First-principles data

At the HSE06 level, monoclinic Ge1 Pd1 Zr1 in #11 shows a density of states N(E) averaged over approximately E$_{F}$ ± 0.4 eV of 0.234 states/eV per atom.

According to r2SCAN+rVV10, orthorhombic Co8 Mo1 Ta1 Ti2 in #25 (remark: doubtful) has a density of states N(E) averaged over approximately E$_{F}$ ± 0.4 eV of 1.032 states/eV per atom, a spin polarisation in the vicinity of the Fermi level of -20.47 % and a largest atomic spin magnetic moment of 1.632 μB.

At the MS1 level, BaLaTi2O6 in P4/mmm shows a density of states N(E) averaged over approximately E$_{F}$ ± 0.4 eV of 0.279 states/eV per atom.

At the r2SCAN level, monoclinic Mo3 S5 Se5 Ta2 in #8 shows a density of states N(E) averaged over approximately E$_{F}$ ± 0.4 eV of 0.366 states/eV per atom.

At the BLYP level, the Nb$_{Mo}$ defect in cubic Cr1 Mo1 V2 in #225 (substitution level 1/8) shows a density of states N(E) averaged over approximately E$_{F}$ ± 0.4 eV of 0.993 states/eV per atom.

According to r2SCAN, the neutral Ge$_{i}$ defect in tetragonal Al1 Ca2 Ge4 Pt3 in #115 (30 atoms per supercell) has a density of states N(E) averaged over approximately E$_{F}$ ± 0.4 eV of 0.343 states/eV per atom.

At the PBEsol level, hexagonal Ba3 Ga1 In2 Mg3 in #189 shows a density of states N(E) averaged over approximately E$_{F}$ ± 0.4 eV of 0.827 states/eV per atom.

At the vdW-DF-C09 level, Se substituting for Te (site 1 of 4) in Zr2TaNbTe8 in P-3m1 (1 in 24) shows a density of states N(E) averaged over approximately E$_{F}$ ± 0.4 eV of 0.523 states/eV per atom.

According to HSE06, V11Pt in Immm has a density of states N(E) averaged over approximately E$_{F}$ ± 0.4 eV of 0.829 states/eV per atom.

According to MS-PBEl, the neutral V$_{In}$ defect (next to 6 In and 6 Sn) in trigonal In7 Sn2 in #162 (27 atoms per supercell) has a density of states N(E) averaged over approximately E$_{F}$ ± 0.4 eV of 0.475 states/eV per atom.

At the r2SCAN+SOC level, trigonal C4 Mo1 Si1 Ti2 in #156 shows a density of states N(E) averaged over approximately E$_{F}$ ± 0.4 eV of 0.373 states/eV per atom.

According to LDA, NiSi in Pmmn has a density of states N(E) averaged over approximately E$_{F}$ ± 0.4 eV of 0.289 states/eV per atom.

At the TM level, the neutral Ru$_{Mg}$ defect in cubic Co1 Mg1 Ru1 Ta1 in #216 (32 atoms per supercell) shows a density of states N(E) averaged over approximately E$_{F}$ ± 0.4 eV of 0.434 states/eV per atom, a spin polarisation in the vicinity of the Fermi level of 15.94 %, a net magnetic moment of the simulation cell (spin only) of 2.799 μB and a largest atomic spin magnetic moment of 0.698 μB.

At the r2SCAN level, the neutral V$_{S}$ defect (site 1 of 2) in monoclinic La4 Pt1 S2 Se1 in #10 (32 atoms per supercell) shows a density of states N(E) averaged over approximately E$_{F}$ ± 0.4 eV of 0.711 states/eV per atom.

According to r2SCAN, the neutral Y$_{Au}$ defect (next to 4 Al, 5 Au and 1 Y) in triclinic Al4 Au8 Y1 in #2 (26 atoms per supercell) has a density of states N(E) averaged over approximately E$_{F}$ ± 0.4 eV of 0.302 states/eV per atom.

At the LDA level, neutral antisite vanadium on the phosphorus sublattice (9-fold site) in hexagonal Ni1 P1 V1 in #189 (27 atoms per supercell) shows a density of states N(E) averaged over approximately E$_{F}$ ± 0.4 eV of 0.999 states/eV per atom.

At the r2SCAN level, the Li$_{Cu}$ defect (12-fold site) in monoclinic Ag5 Cu3 in #12 (substitution level 1/9) shows a density of states N(E) averaged over approximately E$_{F}$ ± 0.4 eV of 0.258 states/eV per atom.

According to HSE06, hexagonal Al5 Ba3 Sn1 Sr2 in #187 (remark: doubtful) has a density of states N(E) averaged over approximately E$_{F}$ ± 0.4 eV of 0.306 states/eV per atom.

According to WC, tetragonal Cu2 Mn1 Pt1 in #139 has a density of states N(E) averaged over approximately E$_{F}$ ± 0.4 eV of 0.425 states/eV per atom, a spin polarisation in the vicinity of the Fermi level of -11.06 % and a largest atomic spin magnetic moment of 3.672 μB.

According to r2SCAN, Al substituting for Si in Ba2PtSi in Amm2 (1 in 8) has a density of states N(E) averaged over approximately E$_{F}$ ± 0.4 eV of 0.603 states/eV per atom.

According to HSE06, pyrochlore Y$_{2}$V$_{2}$O$_{7}$ has a density of states N(E) averaged over approximately E$_{F}$ ± 0.4 eV of 0.000 states/eV per atom and a largest atomic spin magnetic moment of 0.885 μB.

According to PBEsol, the Fe$_{Cr}$ defect in rhombohedral C2 Cr3 in #167 (substitution level 1/24) has a density of states N(E) averaged over approximately E$_{F}$ ± 0.4 eV of 1.029 states/eV per atom, a spin polarisation in the vicinity of the Fermi level of 0.31 %, a net magnetic moment of the simulation cell (spin only) of 1.754 μB and a largest atomic spin magnetic moment of 0.615 μB.

According to MS-B86bl, the Sb$_{Nb}$ defect in trigonal Nb1 S3 Se3 W2 in #156 (substitution level 1/4) has a density of states N(E) averaged over approximately E$_{F}$ ± 0.4 eV of 0.160 states/eV per atom.

At the r2SCAN level, the Nb$_{Sc}$ defect in hexagonal Ag3 Al2 Sc1 in #194 (substitution level 1/6) shows a density of states N(E) averaged over approximately E$_{F}$ ± 0.4 eV of 0.420 states/eV per atom.